| compound | symmetry | case | method | remark | energy relative to the Pmmn structure [meV/atom] |
|---|---|---|---|---|---|
| Au2CuIn | I4/mmm | - | r²SCAN-L | doubtful: it includes the strain energy of another functional's geometry | 16.84 |
| LiTlO | P6_3mc | - | PBEsol+D3(BJ) | doubtful: it includes the strain energy of another functional's geometry | 70.95 |
| MoCu3 | P63/mmc | - | EAM (force field) | doubtful | 52.96 |
| Cu2InSn | Pmmn | started as P21/m | rVV10 | doubtful: it includes the strain energy of another functional's geometry | 0.010 |
| CsNa2As | R3m | - | rSCAN | doubtful: it includes the strain energy of another functional's geometry | 23.66 |